Simulation summary

r2SCAN gives an O atom (bonded to 1 In, 1 Ga and 1 Zn; 3.90 Å from the defect) at interstitial H (charge +1; as a hydroxyl; nearest metals Ga at 2.4 Å, Ga at 2.6 Å, In at 2.7 Å, In at 2.8 Å and In at 2.8 Å) in a-InGaZnO₄ (remark: not checked against measurements; a learned potential made the glass; without the cell's charged background, about 0.2 eV higher per unit of positive charge; with the core hole its sign may differ) an initial-state O 1s core-level binding energy shift relative to the O average in the defect-free film of -0.10 eV and a ΔEB(O 1s, initial state) with respect to the same site in the defect-free cell of 0.04 eV.